DFT results

| Formula | Symmetry | Case | experiment | Method | Remark | Result |
|---|---|---|---|---|---|---|
| CdMg7S6Se2 | P3m1, No. 156 | - | - | LDA | - | mean electron mass 0.23 m_e |
| IrSi2Ti2 | P4/mbm, No. 127 | - | - | SevenNet-0 (machine-learned potential) | - | elastic constant C44 53.83 GPa; Poisson's ratio (Hill average) 0.368; longitudinal speed of sound in a polycrystal 5.306 km/s; transverse speed of sound in a polycrystal 2.423 km/s; elastic Debye temperature 331.3 K |
| Si9C7 | R3m | at 0.5 GPa | - | BEEF-vdW | - | calculated band gap 0.00 eV |
| Al2Cu3FeHf2 | P3m1, No. 156 | - | - | r2SCAN+rVV10 | - | volume 14.7 Å³/atom |
| C8H12N4 | P-1, No. 2 | -2.4% uniaxial deformation along [001] | - | SCAN0 | - | calculated band gap 5.83 eV |
| AuGeRh2 | Fm-3m, No. 225 | with the lattice vectors of Rh2CuGe | - | vdW-DF3-opt2 | - | density of states within about 0.2 eV of the Fermi level 0.483 states/eV per atom; mean Fermi velocity 4.309 10⁵ m/s; shear modulus (Hill average) 38.67 GPa; Young's modulus (Hill average) 112.1 GPa; elastic constant C11 420.3 GPa; elastic constant C12 348.6 GPa |
| monoclinic benzene (C6H6) | P21/c | +1.5% biaxial strain in the (001) plane | - | HSE06+D3 | - | lattice constant a 5.718 Å; lattice constant b 5.646 Å; lattice constant c 7.746 Å; density 1.117 g/cm³; mean distance to the nearest neighbour 1.083 Å; shortest distance from C to its first shell of neighbours 1.083 Å |
| AlNaSe4Si | I-4, No. 82 | - | - | PBEsol | - | volume 25.5 Å³/atom |
| Ta4InGa | C2/m | +2% biaxial strain in the (001) plane | - | CHGNet 0.3.0 (machine-learned potential) | doubtful: it relaxed to a cell whose proportions differ from the given one's by over 8% | energy relative to the unstrained cell 3.980 meV/atom; mean in-plane stress, positive in tension 1.737 GPa |
| Pd4AuCuSn2 | Pmmm | - | - | LDA | without LO-TO splitting | top optical phonon 205 cm-1 |
| Fe2Co7Pt3 | Cm | -3% biaxial strain in the (001) plane | - | HSE06 | - | calculated band gap 0.00 eV |
| CdSeTeZn | R3m, No. 160 | - | - | WC | - | energy of formation -0.43 eV/atom |
| Ga2GeN | P63/mmc, No. 194 | under 3 GPa | - | rSCAN | - | density of states within about 0.2 eV of the Fermi level 0.307 states/eV per atom |
| IrMo4Ti5 | P4/mmm, No. 123 | - | - | SOGGA | - | density of states within about 0.2 eV of the Fermi level 1.228 states/eV per atom |
| Cu2S5Sr2U | C2/m, No. 12 | - | - | PBEsol | - | volume 20.6 Å³/atom |
| FeGaNi2 | P4/mmm, No. 123 | under 5 GPa | - | HSEsol | - | calculated band gap 0.00 eV |
| CuInO | P21/m, No. 11 | under 3 GPa | - | r2SCAN | - | longest distance from Cu to its first shell of neighbours 1.878 Å; change in volume -5.932 % |
| MgSr4Zn3 | I4/mmm, No. 139 | - | - | r2SCAN-L | doubtful: it includes the strain energy of another functional's geometry | energy of formation -0.13 eV/atom |
| C3Zr4 | R-3m, No. 166 | - | - | r2SCAN+rVV10 | - | density of states within about 0.2 eV of the Fermi level 0.335 states/eV per atom |
| C12H14Cl2N2O8 | P-1, No. 2 | - | - | HSE06+D3(BJ) | doubtful: it includes the strain energy of another functional's geometry | energy of formation -0.11 eV/atom |
| K3SbO4 | Imm2 | - | - | PBEsol | - | volume 23.0 Å³/atom |
| BaSeSr3Te3 | Amm2, No. 38 | -2% (010) biaxial strain | - | r2SCAN | - | volume 36.3 Å³/atom |
| Li2Ba2AsBi | Amm2 | - | - | PET-OMAD-S (machine-learned potential) | - | bulk modulus 31 GPa |
| In3GaP3Sb | Amm2 | - | - | MACE-MPA-0 (machine-learned potential) | - | lowest optical phonon at the zone centre (negative if imaginary) 49.14 cm⁻¹ |
| Cu3Mo | Pmmm, No. 47 | - | - | r2SCAN | - | density of states within about 0.2 eV of the Fermi level 0.567 states/eV per atom; mean Fermi velocity 4.028 10⁵ m/s; energy relative to the Pmmn structure -119.5 meV/atom |
| Hg5S3Se2SnTe | Cm, No. 8 | - | - | r2SCAN | - | density 8.175 g/cm³; mean distance to the nearest neighbour 2.610 Å; lattice constant a 20.80 Å; lattice constant b 4.039 Å; lattice constant c 7.591 Å; β of the conventional cell 106.7 ° |
| Pb3Si13 | R3m | -1.5% uniaxial strain along [0001] | - | PBEsol | - | volume 22.9 Å³/atom |
| Li14Mn2O9 | P-3, No. 147 | +2% (0001) biaxial strain | - | PBEsol+U | - | largest spin moment on one atom 4.468 μB |
| post-perovskite GeMgO3 | - | under 4 GPa | GeMgO3 (ilmenite, R-3) at ambient pressure: density = 4.97 g/cm³ | HSE06 | - | lattice constant a 2.788 Å; lattice constant b 9.260 Å; lattice constant c 6.876 Å; density 5.423 g/cm³; mean distance to the nearest neighbour 1.915 Å; shortest distance from O to its first shell of neighbours 1.883 Å |
| F2H2OV2 | C2/c, No. 15 | - | - | HSE06 | doubtful | hole mass (harmonic mean over directions) 4.361 m_e |
| Cu4MgSn2Sr | R-3m, No. 166 | - | - | SevenNet-l3i5 (machine-learned potential) | - | energy of formation -0.19 eV/atom |
| Ca3Mo2O7 | I4/mmm, No. 139 | - | - | r2SCAN+rVV10 | - | density of states within about 0.4 eV of the Fermi level 0.386 states/eV per atom |